DFT results

1. Hf2TiAl3 in P63/mmc: r2SCAN volume 17.9 Å³ per atom